Calculated properties

- ThTc2Si2 (I4/mmm, No. 139), Th-site Sr, biaxially strained by +1.6% in the ordered crystal's own (001) plane, 1 out of 5: PBEsol D(E) averaged from about 0.4 eV below to about 0.4 eV above EF 0.861 states/eV per atom
- GaAlNP (Pmm2), Si substituting for N, 12.5% Si: AM05 (remark: doubtful: the average over energy may be far from the value at the Fermi level itself, and can even change the other way) D(E) averaged from about 0.4 eV below to about 0.4 eV above EF 0.112 states/eV per atom
- In2AlP2Sb (P-3m1, No. 164): r2SCAN D(E) averaged from about 0.4 eV below to about 0.4 eV above EF 0.329 states/eV per atom
- TaWSi2C4 (P3m1, No. 156), neutral missing C atom (next to 3 Ta and 1 W), 32-atom simulation cell: PBEsol D(E) averaged from about 0.4 eV below to about 0.4 eV above EF 0.322 states/eV per atom
- LaIr3B2 (P6/mmm, No. 191): PBEsol D(E) averaged from about 0.4 eV below to about 0.4 eV above EF 0.378 states/eV per atom, Γ-point frequency of the computational cell's topmost phonon branch 690.7 cm^-1
- ZrMoN2 (P-6m2), Hf substituting for Zr, 11.1% Hf: PBEsol D(E) averaged from about 0.4 eV below to about 0.4 eV above EF 0.523 states/eV per atom
- Heusler LiAg2Sn, Sn-site Hf, 1 in every 8 substituted: rSCAN D(E) averaged from about 0.4 eV below to about 0.4 eV above EF 0.277 states/eV per atom
- CdGeBi2 (P-4m2): BLYP D(E) averaged from about 0.4 eV below to about 0.4 eV above EF 0.577 states/eV per atom